The Si_N–Ge_Si complex in β-silicon nitride (charge +2, Cs symmetry, local vibrational mode: the 3rd highest of 3, mostly of atoms other than the defect's Si, in a phonon gap) was studied in HSE06 at r²SCAN's lattice (remark: its lab check passed, but had no case like this; may lie within the host's longitudinal optical band), where its harmonic frequency ω equals 764 cm-1. Within DFT-PBEsol, the band of the skeletal bend at Mo bonded to Cl and four O (mixed with the skeletal bend at Hf bonded to seven O; one mode per cell) at the reacting site after the step O-H* + MoO2Cl2 → O-MoO2Cl* + HCl on hydroxylated monoclinic HfO2(-111), with 2.3 terminal OH and 2.3 bridging OH per nm² (1.3 nm² cell) (remark: such values missed their lab check in r2SCAN+rVV10; the product may have lower forms; less sure, as it couples to atoms that were held) is found to have a harmonic frequency ω of 299 cm-1. Within r²SCAN+rVV10, the band of the symmetric Ru-N stretch of N bonded to two C and two Ru (mixed with the motion of the slab's own bonds; one mode per cell) at the reacting site before the step SiMe3* → SiMe2* + Me* (earlier: SiMe3(NMe2) dissociates at its bond to NMe2) on clean Ru(0001) (1.0 nm² per periodic cell) (remark: such values missed their lab check in r2SCAN+rVV10) is found to have a harmonic frequency ω of 309 cm-1 and a ν̃_harm with H replaced by ²H of 288 cm-1. Within r²SCAN+rVV10, a gain peak (mostly the scissor of CH2 bonded to two C) in the infrared difference spectrum (after less before, reacting groups only, field normal to the surface, 20 cm-1 line width) of the step Ru(EtCp)2 → C14H17Ru* + H* (Ru(EtCp)2 dissociates at a C-H bond of an ethyl's CH3) on clean Ir(111) (1.0 nm² per periodic cell) (remark: such values missed their lab check in r2SCAN+rVV10; the product may have lower forms) is found to have a harmonic frequency ω of 1444 cm-1. Within DFT-PBEsol, the band of the rock of CH3 bonded to three Mo (the lower in wavenumber of 2 such; one mode per cell) at the reacting site after the step OMe* → O* + CH3* (earlier: OMe is adsorbed alone) on clean Mo(110) (1.1 nm² per periodic cell) (remark: such values missed their lab check in r2SCAN+rVV10; the product may have lower forms) is found to have a harmonic frequency ω of 475 cm-1. Within PBEsol at r²SCAN's lattice, the P_Te–P_Te complex in zincblende cadmium telluride (charge +2, C1 symmetry, local vibrational mode: the 3rd highest of 7 found about its light atoms, shared by the defect's P and P) is found to have an ω_harm (64-site cell, 1 k-point) of 307 cm-1. The Re_Mo–C_S complex in molybdenite (molybdenum(IV) sulfide) (P63/mmc) (2H polytype, at the measured lattice, charge 0, Cs symmetry, local vibrational mode: the 3rd highest of 3) was studied in RPBE, where its harmonic frequency ω equals 576 cm-1. Within r²SCAN+rVV10, the band of the bend of OH bonded to Si (mixed with the Si-O stretch of OH bonded to Si; one mode per cell) at the reacting site before the step O-HfBr3* + H2S → O-HfBr2(SH)* + HBr (earlier: HfBr4 binds at O-H and loses Br as HBr) on α-cristobalite SiO2(101) slab bearing 4.9 single silanols (≡Si-OH) per square nanometer of surface (1.6 nm² per periodic cell) (remark: such values missed their lab check in r2SCAN+rVV10) is found to have a harmonic frequency ω of 895 cm-1. The band of the bend of OH bonded to two Zn (mixed with the bend of OH bonded to Ga; bend of OH bonded to Al and In; the higher in wavenumber of 2 such; one mode per cell) at the reacting site before the step O-H* + O-AlCl2* → (O)2AlCl* + HCl (earlier: AlCl3 monomer binds at O-H and loses Cl as HCl) on amorphous InGaZnO4 with 6.9 OH per nm² (1.2 nm² cell) was studied in r²SCAN+rVV10 (remark: such values missed their lab check in r2SCAN+rVV10; one small patch, and a learned potential made the glass; other bonds also changed, which the equation doesn't show), where its harmonic frequency ω equals 871 cm-1 and its ν̃_harm with H replaced by ²H equals 638 cm-1. Within r²SCAN+rVV10, a loss peak (mostly the O-H stretch of hydrogen-bonded OH bonded to Si) in the infrared difference spectrum (after less before, reacting groups only, field normal to the surface, 20 cm-1 line width) of the step O-H* + MoO2Cl2 → O-MoO2Cl* + HCl on 4H-SiC(0001) surface with each topmost Si atom terminated by one OH group (1.0 nm² per periodic cell) (remark: an idealized termination; the product may have lower forms) is found to have a harmonic frequency ω of 3640 cm-1. The band of the symmetric N-C stretch of CH3 bonded to N (one mode per cell) at the reacting site after the step SiMe3(NMe2) → SiMe3* + NMe2* on bare (0001) surface of hexagonal La2O3 (1.2 nm² per periodic cell) was studied in DFT-PBEsol (remark: such values missed their lab check in r2SCAN+rVV10; the product may have lower forms), where its harmonic frequency ω equals 910 cm-1. Within HSE06 at r²SCAN's lattice, the Si_Hf–Si_Hf complex in HZO (HfZrO4) (Pc) (polar orthorhombic phase, Hf and Zr in alternate (001) planes, charge 0, C1 symmetry, local vibrational mode: the 2nd highest of 3 found about its light atoms, mainly a stretch of O-Si) (remark: its lab check passed, but had no case like this; may lie within the host's longitudinal optical band) is found to have an ω_harm (96-site cell, 1 k-point) of 815 cm-1.